According to optB88-vdW//r²SCAN+rVV10, the reaction [CO2]H* + RuO4 → [CO2]ORuO2(OH)* at a full inhibitor layer of HCOOH (bound by HCOOH + OH* → CHO2* + H2O; 4.1 per nm²), less one molecule per cell, on non-crystalline SiO2 with 4.1 surface OH groups per square nanometer (simulation cell cross-section 1.45 nm²) (remark: not checked against measurements; one patch of a glass that a learned potential made; the reference layer relaxed to a lower form; the slab has a lower form) has a ΔETS (vs. separated reactants) of 0.11 eV, a ΔE‡ (from the adsorbed state) of 0.86 eV and a reaction energy from the separated reactants to the adsorbed products of -1.58 eV.
According to ωB97M-V//r²SCAN+rVV10, the reaction Mo(CO)6 → Mo(CO)5* + CO at a full inhibitor layer of hexafluoroacetylacetone (enol) (bound by Hhfac + OH* → C5HO2F6* + H2O; 2.7 per nm²), less one molecule per cell, on non-crystalline Al2O3 with 7.2 surface OH groups per square nanometer (simulation cell cross-section 1.11 nm²) (remark: not checked against measurements; an unconfirmed saddle; one patch of a glass that a learned potential made; the slab has a lower form) has a ΔETS (vs. separated reactants) of 1.25 eV and a ΔE‡ (from the adsorbed state) of 1.84 eV.
At the RPBE//r²SCAN+rVV10 level, the reaction RuCp2 → C10H9Ru* + H* (by C-H scission; RuCp2 = bis(cyclopentadienyl)ruthenium) on bare W(110) (1.13 nm² cell) (remark: r2SCAN+rVV10 missed its lab check on barriers; crowded by its periodic images) shows a ΔETS (vs. separated reactants) of -0.45 eV.
At the r²SCAN+rVV10 level, the reaction [CH3O3S]* + HfCl4 → Cl* + [CH3O3S]HfCl3* at a full inhibitor layer of methanesulfonic acid (bound by MeSO3H → CH3SO3* + ½ H2; 5.7 per nm²), less one molecule per cell, on pristine Ru(0001) (simulation cell cross-section 1.57 nm²) (remark: not checked against measurements; the top may be a constrained point on the way into the layer) shows a ΔETS (vs. separated reactants) of -0.50 eV.